We ran LAK on r²SCAN geometries on 3C-SiC (F-43m) with Be on 1.56% of the Si sites (7.6×10²⁰ cm⁻³) (periodic array of neutral dopants, at the undoped r2SCAN lattice, site symmetry 3m, no spin-orbit coupling) (remark: not checked against measurements; another form is close in energy, and other methods may prefer it) and found that its shift on doping of the lowest level into which the valence band edge splits (minority spin) is -0.261 eV, its spectral weight of the lowest level into which the valence band edge splits (minority spin) is 15 %, its shift on doping of the second-lowest level into which the valence band edge splits (minority spin) is -0.077 eV, its spectral weight of the second-lowest level into which the valence band edge splits (minority spin) is 28 %, its shift on doping of the third-lowest level into which the valence band edge splits (minority spin) is 0.152 eV and its spectral weight of the third-lowest level into which the valence band edge splits (minority spin) is 51 %.